Computed values

formula  symmetry  case  theory  remark  result
ordered ScSb$_{0.2}$As$_{0.8}$  Immm  -  SCAN  -  density of states within about 0.2 eV of the Fermi level 0.130 states/eV per atom
Gd$_3$ScC  Pm-3m  in the Gd$_3$ScO lattice  DFT-PBEsol  -  density of states within about 0.2 eV of the Fermi level 1.519 states/eV per atom; spin polarisation near the Fermi level 3.70 %; largest spin moment on one atom 6.973 μB
Co2Ni2GeTi  P4mm  -  DFT-PBEsol  -  density of states within about 0.2 eV of the Fermi level 1.080 states/eV per atom
ZrVBi  I4/mmm  -  HSE12s  -  density of states within about 0.2 eV of the Fermi level 0.265 states/eV per atom; spin polarisation near the Fermi level -26.25 %; largest spin moment on one atom 1.322 μB
ZrRuNiMg  F-43m  in the ZrRuNiIn lattice  DFT-HSE06  -  density of states within about 0.2 eV of the Fermi level 0.157 states/eV per atom
Cu$_2$ZnSnSeSTe$_2$  Cm  -  DFT-PBEsol  -  density of states within about 0.2 eV of the Fermi level 0.117 states/eV per atom
WAl  P6$_3$/mmc  -  optB88-vdW  -  density of states within about 0.2 eV of the Fermi level 0.604 states/eV per atom; mean Fermi velocity 6.165 10⁵ m/s
BaNiZn  P6$_3$/mmc  -  DFT (LDA)  -  density of states within about 0.2 eV of the Fermi level 0.507 states/eV per atom
Ni7Cu  Fm-3m  on the lattice of Pd7Cu  PBEsol+SOC  doubtful  density of states within about 0.2 eV of the Fermi level 2.104 states/eV per atom
CuPd$_2$In$_3$  P-3m1  -  HSE12s  -  density of states within about 0.2 eV of the Fermi level 0.209 states/eV per atom
Nb$_2$MoPt  Fm-3m  -  LAK  -  density of states within about 0.2 eV of the Fermi level 1.205 states/eV per atom; mean Fermi velocity 3.347 10⁵ m/s
BaMgAl  I4/mmm  -  DFT-PBEsol  -  density of states within about 0.2 eV of the Fermi level 0.699 states/eV per atom; shear modulus (Hill average) 15.07 GPa; Young's modulus (Hill average) 38.00 GPa; elastic constant C11 60.21 GPa; elastic constant C12 5.77 GPa; elastic constant C13 18.34 GPa
Pt$_2$Cu$_5$Ni  I4/mmm  +2% biaxial (100) strain at constant perpendicular cell length  AM05  doubtful: the average over energy may be far from the value at the Fermi level itself, and can even change the other way  density of states within about 0.2 eV of the Fermi level 0.783 states/eV per atom
BaSrZnGe  Amm2  in the BaSrSnGe lattice  HSE12s  -  density of states within about 0.2 eV of the Fermi level 0.610 states/eV per atom; mean Fermi velocity 2.365 10⁵ m/s
NbRu2Al  Fm-3m  +1.6% uniaxial strain along [001]  optB86b-vdW  -  density of states within about 0.2 eV of the Fermi level 0.074 states/eV per atom; energy relative to the unstrained cell 3.615 meV/atom; uniaxial stress, positive in tension 5.031 GPa
Ga$_2$NP  P3m1  ε$_{biax}$ = +2.4% in the (10-10) plane  DFT (LDA)  doubtful: the average over energy may be far from the value at the Fermi level itself, and can even change the other way  density of states within about 0.2 eV of the Fermi level 0.083 states/eV per atom
Sc$_2$TiZnC  P4/mmm  -  TASK  -  density of states within about 0.2 eV of the Fermi level 0.573 states/eV per atom
Zr$_4$GaSi  I422  -  DFT-HSE06  -  density of states within about 0.2 eV of the Fermi level 0.585 states/eV per atom; shear modulus (Hill average) 82.86 GPa; Young's modulus (Hill average) 202.6 GPa; elastic constant C11 205.9 GPa; elastic constant C12 65.55 GPa; elastic constant C13 79.20 GPa
Sc$_2$FeCuCo$_4$C$_2$  I4/mmm  -  vdW-DF3-opt1  -  density of states within about 0.2 eV of the Fermi level 0.588 states/eV per atom
GaAl$_3$N$_3$Sb  Amm2  -  DFT-r2SCAN  -  density of states within about 0.2 eV of the Fermi level 0.137 states/eV per atom
CsCl-type InLa  Pm-3m  -  DFT-HSE06  -  density of states within about 0.2 eV of the Fermi level 0.323 states/eV per atom; mean Fermi velocity 5.256 10⁵ m/s
WPd$_2$  Immm  -  DFT-PBEsol  -  density of states within about 0.2 eV of the Fermi level 0.569 states/eV per atom; mean Fermi velocity 4.956 10⁵ m/s; shear modulus (Hill average) 122.2 GPa; Young's modulus (Hill average) 318.8 GPa; Poisson's ratio (Hill average) 0.304; longitudinal speed of sound in a polycrystal 5.372 km/s
YLa$_2$Ga$_3$  P4/mmm  -  DFT (LDA)  -  density of states within about 0.2 eV of the Fermi level 0.479 states/eV per atom
CdLa3O  Pm-3m  +2% uniaxial strain along [110], other dimensions held  DFT-HSE06  doubtful  density of states within about 0.2 eV of the Fermi level 0.546 states/eV per atom